First-principles data

| crystal | space group | case | functional | r_min(In–O), charge state q = 0 [angstrom] | indium displacement from the lattice site in the 0 charge state [angstrom] | r_min(In–O), charge state q = -2 [angstrom] | indium displacement from the lattice site in the -2 charge state [angstrom] |
|---|---|---|---|---|---|---|---|
| Aurivillius-phase SrBi2Ta2O9 | Cmc21 | In atom occupying a Bi lattice site (In_Bi) | DD-RSH-CAM | 2.08 | 0.33 | 2.42 | 0.34 |